## Zn₄As₂Se (Cmcm)
r²SCAN results
mean Bader charge (Zn): 0.65 e
mean Bader charge (As): -0.88 e
mean Bader charge (Se): -0.83 e

## MgTi₅Ir₆ (Immm)
r²SCAN results
mean Bader charge (Mg): 1.61 e
mean Bader charge (Ti): 1.57 e
mean Bader charge (Ir): -1.58 e